[r²SCAN ΔSCF on r²SCAN+rVV10 geometries] bare (110)-oriented molybdenum surface, N atom (bonded to C and Ta, and to Mo of the surface) of intact adsorbed Ta(NtBu)(NEt2)3, 0.65 nm⁻² coverage (remark: its lab check passed, but had no case like this): core-level N 1s binding energy (from the Fermi level, calibrated to one measured line) = 396.87 eV
[PBEsol ΔSCF on r²SCAN geometries] m-ZrO₂(010) with TiN(001) top and bottom electrodes and 5.5 additional O atoms per nm², N atom (bonded to 1 N at 1.34 Å and 3 Ti at 2.03 to 2.08 Å; 2.5 Å from the defect's centre; 0.4 Å into the electrode from the electrode's outer plane) at interstitial F (2.4 Å into the electrode from the electrode's outer plane) in a stack (remark: atoms' shifts narrowly missed their lab check; one small model of the interface; includes a wider rearrangement of the stack; atoms move off their sites): core-level N 1s binding energy (from the Fermi level, calibrated to one measured line) = 397.89 eV, core-level N 1s binding-energy shift (relative to the mean line inside the electrode without the defect) = 0.49 eV, initial-state part of the N 1s shift (relative to the mean line inside the electrode without the defect) = 0.28 eV, final-state (screening) part of the N 1s shift (relative to the mean line inside the electrode without the defect) = 0.21 eV
[PBEsol ΔSCF on r²SCAN+rVV10 geometries] hydroxylated wurtzite ZnO(0001), with 5.6 bridging OH per nm², N atom (in C4H13N2OSn; bonded to 2 C and Sn, and to Zn of the surface) of the adsorbed product of the step O-Sn(NMe2)3* + H2O → O-Sn(NMe2)2(OH)* + HNMe2 (earlier: Sn(NMe2)4 binds at O-H and loses NMe2 as HNMe2), coverage 0.92 per nm² (remark: its lab check passed, but had no case like this; the slab has an unscreened polarization field; the slab's own field lowers the top's lines by roughly 0.2 eV against the substrate's; the product may have lower forms): core-level N 1s binding energy (from the vacuum level of the adsorbate-free surface, calibrated to one measured line) = 401.64 eV
[PBEsol ΔSCF on r²SCAN+rVV10 geometries] β-Si3N4(0001) with 6.0 NH2 and 6.0 NH per nm², N atom (in C4H13N2Si; bonded to 2 C and Si) of the adsorbed product of the step N-SiH2(NEt2)* + NH2 → N-SiH(NH2)(NEt2)* + H (earlier: SiH2(NEt2)2 binds at N-H and loses NEt2 as HNEt2), coverage 0.67 per nm² (remark: its lab check passed, but had no case like this; the product may have lower forms): core-level N 1s binding energy (from the vacuum level of the adsorbate-free surface, calibrated to one measured line) = 402.63 eV, core-level N 1s binding-energy shift (relative to the substrate's own line) = 2.07 eV
[PBEsol ΔSCF on r²SCAN+rVV10 geometries] hydroxylated β-Ga2O3(010), with 5.8 terminal OH and 5.8 bridging OH per nm², N atom (in C6H18N3Ti; bonded to 2 C and Ti; one of 2 alike) of the adsorbed product of the step O-H* + Ti(NMe2)4 → O-Ti(NMe2)3* + HNMe2, coverage 0.73 per nm² (remark: its lab check passed, but had no case like this; the product may have lower forms): core-level N 1s binding energy (from the vacuum level of the adsorbate-free surface, calibrated to one measured line) = 402.81 eV
[PBEsol ΔSCF on r²SCAN+rVV10 geometries] α-cristobalite SiO2(101) with 4.9 single silanols per nm², N atom (in C8H19HfN2O2; bonded to 2 C and Hf; one of 2 alike) of the adsorbed product of the step O-Hf(NEtMe)3* + AcOH → O-Hf(NEtMe)2(OAc)* + HNEtMe (earlier: Hf(NEtMe)4 binds at O-H and loses NEtMe as HNEtMe), coverage 0.61 per nm² (remark: its lab check passed, but had no case like this; the product may have lower forms): core-level N 1s binding energy (from the vacuum level of the adsorbate-free surface, calibrated to one measured line) = 402.86 eV
[r²SCAN ΔSCF on r²SCAN+rVV10 geometries] clean Ge(100)-p(2×2) with buckled dimers, N atom (bonded to 3 Si, and to Ge of the surface) of intact adsorbed trisilylamine, 0.78 nm⁻² coverage (remark: its lab check passed, but had no case like this; at best metastable, as a reacted form is lower): core-level N 1s binding energy (from the vacuum level of the adsorbate-free surface, calibrated to one measured line) = 403.57 eV
[PBEsol ΔSCF on r²SCAN+rVV10 geometries] bare (110)-oriented tantalum surface, N atom (bonded to 5 Ta of the surface) of reacted NO (split into N (on Ta) and O (on Ta)), 0.81 nm⁻² coverage (remark: other products may be lower): core-level N 1s binding energy (from the Fermi level, calibrated to one measured line) = 397.41 eV
[r²SCAN ΔSCF on HSE06 geometries] SiO2 on Si(110), added N atom (bonded to 2 H at 1.01 Å and 1 Si at 1.70 Å; 2.0 Å into the amorphous SiO2 from the interface) at a Si dangling bond (backed by two O and one Si) with added NH2 (charge 0; 1.7 Å into the amorphous SiO2 from the interface) in a stack (remark: atoms' shifts narrowly missed their lab check; one small model of the interface): core-level N 1s binding energy (from the valence band maximum of Si, calibrated to one measured line) = 397.70 eV